Computed values

trigonal LaGa₂Ge₂ (P3̄m1)
functional: BEEF-vdW
electronic density of states near the Fermi level (within about 0.2 eV): 0.385 states/eV per atom

cubic Hf₂Co₆B (Fm3̄m)
functional: PBEsol+SOC
electronic density of states near the Fermi level (within about 0.2 eV): 0.765 states/eV per atom
highest spin magnetic moment among all atomic sites: 0.460 Bohr magnetons
largest single-atom μ_orb (magnitude): 0.028 Bohr magnetons

Y3Pd2Zn (P-3m1), (10-10) surface, 12.8 Å film
functional: DFT-HSE06
electronic density of states near the Fermi level (within about 0.2 eV): 0.524 states/eV per atom

Ba2MgSn6 (P-3m1)
functional: HISS
remark: doubtful
electronic density of states near the Fermi level (within about 0.2 eV): 0.376 states/eV per atom

tetragonal BaAl₂Sn₂ (I4/mmm)
functional: TASK
electronic density of states near the Fermi level (within about 0.2 eV): 0.250 states/eV per atom

(110) cubic MgZrRhZn surface (F4̄3m), slab thickness = 9.1 Å
functional: r²SCAN+rVV10
electronic density of states near the Fermi level (within about 0.2 eV): 0.706 states/eV per atom

orthorhombic YNiCu (Pmma)
functional: DFT-HSE06
electronic density of states near the Fermi level (within about 0.2 eV): 0.443 states/eV per atom

VMo4 (C2/m), (100) surface, 18.9 Å film
functional: r²SCAN+SOC
electronic density of states near the Fermi level (within about 0.2 eV): 0.635 states/eV per atom

(101̄0) trigonal NiCu₂Zn₃ surface (P3̄m1), slab thickness = 3.5 Å
functional: DFT-HSE06
remark: doubtful
electronic density of states near the Fermi level (within about 0.2 eV): 0.278 states/eV per atom

NbIr2 (I41/amd), (101) surface, 7.7 Å film
functional: DFT (LDA)
electronic density of states near the Fermi level (within about 0.2 eV): 0.803 states/eV per atom

(100) tetragonal Co₂Zn₂Ga surface (P4/mbm), slab thickness = 5.9 Å
functional: HISS
electronic density of states near the Fermi level (within about 0.2 eV): 0.306 states/eV per atom
spin polarization near EF: 22.60 %
highest spin magnetic moment among all atomic sites: 1.875 Bohr magnetons

(100) monoclinic Mg₂Ga₂Al₃ surface (C2/m), slab thickness = 9.4 Å
functional: DFT-PBEsol
electronic density of states near the Fermi level (within about 0.2 eV): 0.298 states/eV per atom

Hf3Pd2In3 (P-62m), (10-10) surface, 19.3 Å film
functional: DFT-PBEsol
electronic density of states near the Fermi level (within about 0.2 eV): 0.721 states/eV per atom

Ti3Se4 (C2/m), (110) surface, 16.6 Å film
functional: EV93
electronic density of states near the Fermi level (within about 0.2 eV): 0.799 states/eV per atom

(100) tetragonal Mg₂Ag₂In surface (P4/mbm), slab thickness = 3.8 Å
functional: DFT-HSE06
remark: doubtful
electronic density of states near the Fermi level (within about 0.2 eV): 0.416 states/eV per atom

orthorhombic Y₂AgSe (Cmcm)
functional: DFT-PBEsol
electronic density of states near the Fermi level (within about 0.2 eV): 0.535 states/eV per atom
modulus of rigidity (Hill average): 31.58 GPa
polycrystalline Young's modulus (Hill): 83.58 GPa
Hill-averaged Poisson ratio: 0.323
polycrystalline longitudinal sound velocity: 4.343 km s⁻¹
shear sound speed (polycrystalline): 2.220 km s⁻¹